HSE06 at r2SCAN's lattice gives a silicon–tellurium defect pair (SiAs–TeAs) in gallium arsenide (GaAs) (charge state 0, Cs symmetry) a mean bond length d_Si–Ga from the defect Si to its 4 nearest Ga atoms (64-atom host supercell, 1×1×1 k-mesh) of 2.369 angstrom.
r2SCAN+rVV10 predicts that a C atom (in CH3Cd; bonded to 3 H and Cd) of reacted CdMe2 (split into CH3Cd (on Cu) and CH3 (on Cu)) on bare Cu(111) (coverage 1.14 per nm²) (remark: other products may be lower) has a d(C–H) of 1.09 angstrom, a d(C–Cd) of 2.14 angstrom and a perpendicular height above the outermost heavy atom of the adsorbate-free substrate of 4.3 angstrom.
RPBE at r2SCAN's lattice gives a fluorine–silicon defect pair (FC–SiC) in 4H-SiC (4H polytype, charge -1, C1 symmetry, atom: the defect's F, with 1 Si as neighbours) (remark: the structure may be metastable in r2SCAN) an Einstein wavenumber ν̃_E in the stiffest direction with the remaining atoms held fixed of 651 cm⁻¹.
r²SCAN gives a pair of hydrogen and oxygen interstitials in cubic Nb [Im3̄m, #229] (108-site supercell, H–O distance 2.16 Å, 3 shared host neighbors, H coordinated by 4 Nb and O by 6 Nb) (remark: not checked against measurements) a binding energy of the complex (positive if association is favoured) of -0.416 eV.
optB88-vdW//rev-vdW-DF2 gives CHC on the Ni-terminated (100) surface of δ-Ni₂Si (axes b < a < c) bearing 15.3 Si atoms per nm² (supercell area of 1.05 nm²) (remark: the same calculation in rev-vdW-DF2 missed its lab check on clean surfaces) a formation energy ΔE_f with respect to gaseous CH₄ and H₂ of 2.86 eV and a change in adsorption energy relative to the clean surface (positive = weaker binding) of -0.38 eV.
HSE06 gives O vacancy with 2 added H atoms near the amorphous SiO₂/amorphous InGaZnO₄ interface (0.7 angstroms inside the InGaZnO₄ (amorphous) from interface 2) (remark: one site in one model; includes a wider rearrangement of the stack; an unsure charge correction; a lower structure may be missing; the passivant doesn't stay bonded at the defect; binding against interstitial H probably comes from the glass's unlike sites, not an attraction; not checked against measurements) a BE (positive if bound) vs. 2 separate interstitial H 4.1 Å into a-SiO₂, E_F at the a-InGaZnO₄ gap centre of 1.68 eV.
HSE06 ΔSCF on r2SCAN+rVV10 geometries gives an N atom (in CH5GaN; bonded to 2 H and Ga; accepting an H bond from O) of the adsorbed product of the step O-GaMe2* + NH3 → O-GaMe(NH2)* + CH4 (earlier: GaMe3 binds at O-H and loses Me as CH4) on α-cristobalite SiO₂(101) surface with 4.9 single silanol groups per nm² (adsorbate coverage of 0.61 per nm²) (remark: not checked against measurements; the product may have lower forms) an E_B(N 1s) − E_B(N 1s of N bonded to 3 H in gas-phase NH₃) of -1.03 eV.
r2SCAN ΔSCF on HSE06 geometries predicts that an O atom (bonded to 2 Zn at 1.87 to 1.96 Å and 1 In at 2.07 Å; 1.7 Å from the defect's centre; at the interface) at interstitial H (charge +1; 1.7 Å into the amorphous HfO2 from the interface) in a stack of amorphous HfO2 on amorphous InGaZnO4 (remark: atoms' shifts narrowly missed their lab check; one small model of the interface) has a core-level O 1s binding-energy shift (relative to the mean line inside the atom's own layer without the defect) of 0.33 eV.
r2SCAN-D4/SMD//B3LYP-D4 with no outer waters gives the aqueous conversion of [NiF(H2O)5]²⁺ (octahedral, doublet) to [Ni(HF)(OH)(H2O)4]²⁺ (octahedral, quartet) (balancing H2O in the liquid state) (remark: not checked against measurements) a Gibbs energy change under standard-state conditions at 25 °C of 47.0 kJ mol⁻¹.
r²SCAN predicts that a free-standing 0.83 nm diameter [100] nanowire of AuAl2 [Fm-3m] (18 atoms per repeat, as Al12Au6) has a DOS at E_F of 0.361 states/(eV atom).
PBEsol ΔSCF on r2SCAN+rVV10 geometries predicts that a C atom (bonded to 2 O and C, and to O and La of the surface) of intact adsorbed acetic acid on unfunctionalized (0001) face of hexagonal La₂O₃ (adsorbate coverage of 0.83 per nm²) (remark: not checked against measurements; at best metastable, as a reacted form is lower; a little less sure, as it converged slowly) has a C 1s core-level shift (CLS) from the line of C with bonds to 2 O and to C in gas-phase AcOH of -2.04 eV.
collision theory for hard spheres 5 Å across gives the gas-phase ligand exchange NiCl2 + AlH(CH3)2 → NiHCl + Al(CH3)2Cl (remark: not checked against measurements; no saddle was found, and the real rate may be far lower; the pair may be trapped as a complex) a base-10 logarithm of an upper limit to the limiting high-pressure rate constant k_∞ in cm³ molecule⁻¹ s⁻¹ at 100 °C of -9.5, a base-10 logarithm of an upper limit to the limiting high-pressure rate constant k_∞ in cm³ molecule⁻¹ s⁻¹ at 200 °C of -9.4, a base-10 logarithm of an upper limit to the limiting high-pressure rate constant k_∞ in cm³ molecule⁻¹ s⁻¹ at 300 °C of -9.4 and a base-10 logarithm of an upper limit to the limiting high-pressure rate constant k_∞ in cm³ molecule⁻¹ s⁻¹ at 400 °C of -9.3.
rev-vdW-DF2 predicts that the band of the bend of CH bonded to two C (mixed with the C-C stretch of CH bonded to two C; bend of CH bonded to two C and Ru; the highest in wavenumber of 6 such; one mode per cell) at the reacting site after the step RuCp2 → Ru(C5H5)* + C5H5* on adsorbate-free Al(111) (1.1 nm² surface cell) (remark: not checked against measurements; the product may have lower forms) has an I_IR per cell (E ⊥ surface) of 0.0 km/mol.
r²SCAN predicts that a free-standing 0.65 nm thick (11-20) film of MoP [P-6m2] (4 atomic layers, with 5.6 F atoms/nm² adsorbed in an ordered layer on the top face) has a relaxed interlayer distance between layers 1 and 2 from the top of 1.596 angstrom, a relaxed interlayer distance between layers 2 and 3 from the top of 1.594 angstrom and a relaxed interlayer distance between layers 3 and 4 from the top of 1.549 angstrom.
r²SCAN predicts that a Zn atom (neighbours O at 1.85, 1.87 and 1.96 Å; nearest metal Zn at 2.94 Å; 2.37 Å from the defect) at an O vacancy (charge +2; the missing O was bonded to 4 Zn; nearest metals Zn at 1.9 Å, Zn at 2.2 Å, Zn at 2.4 Å, Zn at 2.7 Å and Zn at 2.9 Å) in In-Ga-Zn oxide (amorphous, 1:1:2 metal atomic ratio) (remark: not checked against measurements; a learned potential made the glass; without the cell's charged background, about 0.2 eV higher per unit of positive charge; with the core hole its sign may differ) has a Zn 1s binding energy shift in the initial-state approximation, relative to the Zn mean in the pristine film of 0.72 eV and a defect-induced initial-state shift in the Zn 1s binding energy of the same atom of 0.81 eV.
PBEsol gives Co on the Cu site at the CSL interface between Al-terminated θ-CuAl₂(001) and O-terminated α-quartz SiO₂(0001) (areal solute density 1/1.08 nm⁻², commensurate 3:5 surface cells, θ = 15°, ε(SiO₂) = 3.5%, -0.4%) (remark: not checked against measurements; an idealized interface, with no sites tried inside the SiO2; the partner has distorted) an E_seg at the most stable segregation site, relative to a substitutional site in bulk CuAl₂ (negative if bound) of -0.41 eV.
LDA predicts that an anatase cell of 16 TiO₂ units with bismuth replacing 1 of the titanium atoms and 1 H in the interstices (lowest-energy arrangement found, σ = 0, space group Pm, anatase reference axes with a ≤ b, monodomain at 0 K, constant strain) (remark: the same calculation in r2SCAN+rVV10 missed its lab check) has a ΔD/(ε_0 ΔE) along b between E = ±1 MV/cm of 48.2, an induced polarization ΔP along b at E = 1 MV/cm of 4.18 μC cm⁻² and an energy storage density at 1 MV/cm along b of 2.07 J/cm³.
HSE06 (partly with r2SCAN force constants) + T-matrix and Boltzmann transport gives substitutional barium on the indium site (BaIn) in rhombohedral zinc indium gallium oxide (ZnInGaO₄) [R3m, #160] (ordered model, q = -1, n_def = 1×10²⁰ cm⁻³, without phonon-carrier scattering) (remark: the same calculation in r2SCAN missed its lab check on dopants that give free carriers; the defect's scattering is probably a little low; the real, disordered material conducts heat much less well) a mean phonon-defect scattering rate at 0.5 THz (force-constant perturbation only) of 0.013 ns⁻¹, a mean phonon-defect scattering rate at 1 THz (force-constant perturbation only) of 0.26 ns⁻¹, a mean phonon-defect scattering rate at 1.5 THz (force-constant perturbation only) of 23 ns⁻¹, a mean phonon-defect scattering rate at 2 THz (force-constant perturbation only) of 5.0 ns⁻¹, a mean phonon-defect scattering rate at 3 THz (force-constant perturbation only) of 33 ns⁻¹ and a mean phonon-defect scattering rate at 4 THz (force-constant perturbation only) of 51 ns⁻¹.
HSE06 on r2SCAN geometries predicts that an O atom (bonded to 4 In at 2.07 to 2.24 Å) in In-Ga-Zn oxide (amorphous, 10:1:1 metal atomic ratio) (quenched sample no. 7, free of defects) (remark: such values missed their lab check; a learned potential made the glass) has a nuclear quadrupole coupling constant C_Q of ¹⁷O of 2.26 MHz.
r2SCAN ΔSCF on r2SCAN+rVV10 geometries gives a C atom (bonded to 3 H and C; C-C 1.54 Å) of intact adsorbed ZnEt2 on fluorinated monoclinic HfO2(001), with 7.6 bridging F per nm² (coverage 0.95 per nm²) (remark: not checked against measurements; one of several forms of this termination; the surface is metastable, as it has a lower form) a C 1s core-level shift (CLS) relative to C bonded to 3 H and C in gas-phase ZnEt2 of -0.47 eV, an initial-state part of the C 1s shift (relative to C bonded to 3 H and C in gaseous ZnEt2) of 0.62 eV and a final-state (screening) part of the C 1s shift relative to C bonded to 3 H and C in gaseous ZnEt2 of -1.09 eV.
binary-encounter-Bethe (BEB) theory on G0W0 levels//ωB97X-D3(BJ) gives gaseous WF5(NCO) (name: pentafluoro(isocyanato)tungsten) (remark: not checked against measurements) a Maxwellian electron-impact ionization rate coefficient at T_e = 2 eV of 5.2e-17 m³/s, a Maxwellian electron-impact ionization rate coefficient at T_e = 3 eV of 7.6e-16 m³/s, a Maxwellian electron-impact ionization rate coefficient at T_e = 5 eV of 8e-15 m³/s and a Maxwellian electron-impact ionization rate coefficient at T_e = 10 eV of 6.1e-14 m³/s.
r²SCAN gives a Ga atom (with a share of the trapped electrons; neighbours O at 1.86, 1.97 and 2.11 Å; nearest metal Zn at 2.59 Å; 1.55 Å from the defect) at an O vacancy (charge 0; the missing O was bonded to 2 Ga and 1 Zn; nearest metals Ga at 1.6 Å, Zn at 1.7 Å, Ga at 2.8 Å, Zn at 3.0 Å and Ga at 3.2 Å) in amorphous Ga-Zn oxide (Ga:Zn = 1:1) (remark: such values missed their lab check; a learned potential made the glass) a ⁷¹Ga NMR quadrupolar coupling parameter C_Q of -30.4 MHz and a quadrupolar asymmetry of 0.66.
rev-vdW-DF2 on r2SCAN+rVV10 geometries gives the reaction Se-Se + HBr → Se-Br + H-Se of one molecule with one Se-Se bond in glassy GeSe₂ (one bond chosen as typical (2.34 Å), attacked Se coordinated by 1 Se and 1 Ge, leaving Se by 1 Se and 1 Ge, angle to the bond 102°) (remark: the same calculation in r2SCAN+rVV10 missed its lab check on reaction energies; a learned potential made the glass; the attacked bond doesn't fully break) a Δ_rE relative to the infinitely separated molecule and glass, negative if exoergic of 0.14 eV.
PBEsol + Landauer transport predicts that Mn occupying Ni sites at a symmetric tilt boundary in CsCl-type NiAl (Σ = 5, boundary plane (210), tilt axis [001]) (solute concentration per unit boundary area: 2.73 nm⁻²) (remark: the same calculation in r2SCAN missed its lab check on pure metals' clean boundaries; what a magnetic solute adds depends strongly on the functional; may not be converged) has a specific resistance of the spin-up channel of 1.51 fΩ m² and a spin-down RA product of 2.99 fΩ m².